1. van der Waals stack of 4 MoS2 layers ordered AbA, BcB, CaC, AbA from the bottom up, stacking listed bottom to top, anions in uppercase, symmetric dual-gate doping, electronic temperature 300 K, fixed atomic positions: rev-vdW-DF2 with spin-orbit coupling (remark: not checked against measurements) fraction of the 2DEG in layer 3 from the bottom at sheet density ns = 1×10¹³ cm⁻² 0.22, fraction of the 2DEG in layer 4 from the bottom at sheet density ns = 1×10¹³ cm⁻² 0.07, fraction of the 2DEG in layer 1 from the bottom at sheet density ns = 3×10¹³ cm⁻² 0.34, fraction of the 2DEG in layer 2 from the bottom at sheet density ns = 3×10¹³ cm⁻² 0.29, fraction of the 2DEG in layer 3 from the bottom at sheet density ns = 3×10¹³ cm⁻² 0.23, fraction of the 2DEG in layer 4 from the bottom at sheet density ns = 3×10¹³ cm⁻² 0.15
2. 4-layer stack of InSe in AbbA BccB CaaC AbbA stacking, stacking listed bottom to top, anions in uppercase, symmetric dual-gate doping, electronic temperature 300 K, fixed atomic positions: LDA (remark: not checked against measurements) fraction of the 2DEG in layer 3 from the bottom at sheet density ns = 1×10¹³ cm⁻² 0.27, fraction of the 2DEG in layer 4 from the bottom at sheet density ns = 1×10¹³ cm⁻² 0.24, fraction of the 2DEG in layer 1 from the bottom at sheet density ns = 3×10¹³ cm⁻² 0.25, fraction of the 2DEG in layer 2 from the bottom at sheet density ns = 3×10¹³ cm⁻² 0.25, fraction of the 2DEG in layer 3 from the bottom at sheet density ns = 3×10¹³ cm⁻² 0.25, fraction of the 2DEG in layer 4 from the bottom at sheet density ns = 3×10¹³ cm⁻² 0.26